Computed values

crystal, space group, functional, formation energy from the elements [eV per atom]
Pt10SnGe, P-1, MACE-MPA-0 (machine-learned potential), -0.18
Cu1 P1 Zn1, "P-62m, #189", PET-OMAD-S (machine-learned potential), -0.02
C2 N2 Nb1 V3, "Pmm2, #25", r2SCAN meta-GGA, -0.72
Hg4SeTe3, I-42m, r2SCAN meta-GGA, -0.21
ordered KTlSe0.5S1.5, "Fmm2, #42", DFT-LDA, -0.74
C2 Sc1 Y3, "R-3m, #166", HSE06 hybrid DFT, -0.45
Ca1 Cu1 Pd1 Zn1, "R3m, #160", DFT (PBEsol), -0.37
half-Heusler NbIrGe, F-43m, r2SCAN meta-GGA, -0.75